2H-CuAlO<sub>2</sub>, [11-20] axis strained by +2.4%, remaining dimensions unchanged / DD-r2SCANH / calculated band gap 3.8 eV
SrZrTi<sub>2</sub>O<sub>7</sub> [C2], fixed CaZrTi<sub>2</sub>O<sub>7</sub> cell / revTPSS / calculated band gap 3.5 eV
CuWS<sub>2</sub>Se<sub>2</sub> [P-3m1] / TM / calculated band gap 0.0 eV
CsRb<sub>2</sub>I<sub>3</sub>Br<sub>6</sub> [C2/m] / PBEsol / calculated band gap 1.7 eV